Within r2SCAN+D3(BJ)-ATM, a (010)-oriented orthorhombic Cd5S3SeTe surface (space group Imm2) (8.5 Å film) is found to have a conduction band minimum below the vacuum level of 4.1 eV.

Within r2SCAN+rVV10, a Co-on-Cu substitution in tetragonal BCCuY (space group P4/nmm) (1 in 8) (remark: doubtful: it includes the strain energy of another functional's geometry) is found to have a substitution energy of -0.2 eV.

monoclinic CuLi5O4 (space group C2/m) was studied in TPSS (remark: doubtful: it includes the strain energy of another functional's geometry), where its ΔEf equals -1.6 eV/atom.

cubic CoGeMn2 (space group F-43m) was studied in r2SCAN, where its DOS within ~0.4 eV of EF equals 0.569 states/eV per atom, its DOS spin polarization near EF equals -34.67 % and its largest atomic spin magnetic moment equals 3.794 μ_B.

Within r2SCAN, orthorhombic CoTi3 (space group Cmcm) is found to have a DOS within ~0.4 eV of EF of 1.202 states/eV per atom.

Within PBEsol, tetragonal Mn2NbRu6Ta3 (space group I4mm) is found to have a theoretical bandgap of 0.0 eV.

A neutral H interstitial in tetragonal Br5Cs2ITh (space group I4mm) (36-atom cell) was studied in HSE06 (remark: doubtful), where its largest atomic spin magnetic moment equals 0.856 μ_B.

Within PET-OMat-S (machine-learned potential), the (100) surface of Ba2HfS2Se2 (space group I4/mmm) (9.8 Å film) is found to have a γ_surf of 0.4 J m-2.

Within r2SCAN, a neutral Fe vacancy (6-fold site) in YTi2Fe9 (space group R-3m) (36-atom cell) (remark: doubtful) is found to have a DOS within ~0.4 eV of EF of 0.581 states/eV per atom, a DOS spin polarization near EF of -36.50 %, a net spin magnetic moment per cell of 51.33 μ_B and a largest atomic spin magnetic moment of 2.751 μ_B.

Within PBEsol+DMFT, monoclinic Ag2CuNiO4 (space group P2/m) is found to have a maximum dynamically screened moment of a d shell in the paramagnetic state of 1.763 μ_B and a largest unscreened (instantaneous) d-shell local moment of 1.826 μ_B.

Sr8SnPbO12 (space group R-3) was studied in MACE-MPA-0 (machine-learned potential), where its B0 equals 83 GPa.

Within r2SCAN, a Mn-on-Nb substitution in A15 Nb3Te (1 in 24) is found to have an a-axis lattice constant of 5.262 Å, a ⟨dNN⟩ (dopant site, 14-fold coordination) of 3.054 Å and a volumetric strain based on volume per atom of -0.350 %.

Within LDA, orthorhombic Ag2S3Si (space group Cmc21) is found to have an aggregate shear-wave velocity VS of 2.016 km/s and an elastic Debye temperature θD of 249.9 K.

Neutral antisite Sn on the Te sublattice in tetragonal In2SnTe (space group I-42d) (32-atom cell, from the pure elements) was studied in PBEsol (remark: doubtful), where its defect formation enthalpy ΔHf equals 1.0 eV.

A neutral Ga vacancy defect (site 1 of 3) in rhombohedral Al3Ga3InN7 (space group R3m) (42-atom cell) was studied in DD-PBE0, where its theoretical largest Eg near the Fermi energy equals 0.998 eV, its theoretical energy gap between occupied and unoccupied states equals 0.642 eV, its net spin magnetic moment per cell equals 3 μ_B and its largest atomic spin magnetic moment equals 0.615 μ_B.

monoclinic C7Nb2Ta4Ti (space group Cm) was studied in r2SCAN, where its a-axis lattice constant equals 10.45 Å, its unit-cell parameter b equals 3.147 Å and its c-axis length equals 9.437 Å.